Computed values

formula & symmetry & system & method & remark & ionisation energy [eV] & measured \\
\hline
Pb₂PF(112̄0) slab & R3̄m, No. 166 & film 4.2 angstroms in thickness & LDA & - & 4.3 & - \\
SnF₄ & I4/mmm, No. 139 & two-dimensional (2D) nanosheet, 2-layer & HSE06@PBE & - & 12.6 & - \\
WZ AlAs(101̄0) slab & - & film 3.5 angstroms in thickness & LDA & - & 5.8 & AlAs (F-43m): ionisation energy 6 eV \\
ordered W₀.₇₅Mo₀.₂₅S₂ & Cm, No. 8 & two-dimensional (2D) nanosheet, 1 monolayer & PBE+D3(BJ) & - & 5.7 & - \\
HfSiC₂(112̄0) slab & R3m, No. 160 & film 4.9 angstroms in thickness & PBEsol & - & 3.8 & - \\
ordered CdSe₀.₅Te₀.₅(112̄0) slab & P3m1, No. 156 & film 11.0 angstroms in thickness & PBEsol & - & 5.4 & - \\
ordered In₀.₅Al₀.₅P(112̄0) slab & R3m, No. 160 & film 6.0 angstroms in thickness & LDA & - & 5.7 & - \\
GeSe₂(010) slab & Fdd2, No. 43 & film 22.1 angstroms in thickness & r2SCAN & - & 6.0 & - \\
rutile HfO2 & P42/mnm & (100) surface, 7.3 Å film & PBE & - & 7.6 & - \\
ordered Ga₀.₅Al₁.₅O₃(112̄0) slab & R3̄, No. 148 & film 4.8 angstroms in thickness & PBE & - & 6.9 & - \\
GaPSe₄(100) slab & I4̄, No. 82 & film 6.0 angstroms in thickness & HSE06@PBE & - & 6.4 & - \\
Sb2Te3 & Pnma & sheet, 2 layers & HSE06@PBE & - & 4.7 & - \\
LaY3O6 & P3m1 & (11-20) surface, 7.4 Å film & PBE & - & 4.0 & - \\
wurtzite AlSb(112̄0) slab & - & film 6.5 angstroms in thickness & RPBE & - & 4.9 & AlSb (phase not stated): ionisation energy 5.22 eV (photothreshold) \\
SnGeSb4Te8 & P2/m & sheet, 2 layers & rev-vdW-DF2 & - & 4.9 & - \\
BiNbLi₂O₆(112̄0) slab & R3̄, No. 148 & film 5.2 angstroms in thickness & PBEsol & - & 6.8 & - \\
AlGaO₃ & - & Hg_Ga center in a sheet, substituted fraction x = 1/7 & r²SCAN+rVV10 & doubtful & 8.6 & - \\
Si₃GeSn₂(100) slab & Imm2, No. 44 & slab thickness 8.2 Å, H-passivated & revPBE & - & 4.5 & - \\
In2GaSb3 & I-4m2 & (100) surface, 6.9 Å film & PBE & - & 4.6 & - \\
rutile GeO₂(100) slab & P4₂/mnm, No. 136 & film 11.2 angstroms in thickness & PBEsol+D3(BJ) & - & 8.3 & - \\
Cd₂AsBr(112̄0) slab & P3m1, No. 156 & film 8.9 angstroms in thickness & PBE+D3(BJ) & - & 5.1 & - \\
CuTe₂Cl & P2₁/c, No. 14 & two-dimensional (2D) nanosheet, 2-layer & PBE+D3(BJ) & - & 5.0 & - \\
wurtzite InP(101̄0) slab & P6₃mc, No. 186 & film 10.7 angstroms in thickness & RPBE+D3 & - & 5.0 & InP (phase not stated): ionisation energy 5.69 eV (photothreshold) \\
GaAl4As5 & Cm & (010) surface, 8.0 Å film & PBEsol & - & 5.3 & - \\
B₃NP₂(100) slab & Imm2, No. 44 & film 6.0 angstroms in thickness & vdW-DF-cx & - & 5.6 & - \\
ordered GaP₀.₅Sb₀.₅(110) slab & Pmn2₁, No. 31 & film 10.7 angstroms in thickness & LDA & - & 5.0 & - \\
ordered AlP₀.₅As₀.₂₅Sb₀.₂₅(112̄0) slab & R3m, No. 160 & film 8.1 angstroms in thickness & PBE & - & 5.2 & - \\
ordered WTe₀.₇₅Se₁.₂₅ & - & two-dimensional (2D) nanosheet & PBEsol & doubtful & 4.8 & - \\
chalcopyrite AgInSe2 & I-42d & (110) surface, 12.9 Å film & PBEsol+D3(BJ)-ATM & - & 5.5 & - \\
Ga₃InAl₂Sb₆(010) slab & Cm, No. 8 & film 19.7 angstroms in thickness & r2SCAN & - & 4.8 & - \\
In2Se5 & - & sheet & AM05 & - & 5.4 & - \\
LaCuOS & P4/nmm & (100) surface, 4.0 Å film & PBE & - & 4.3 & - \\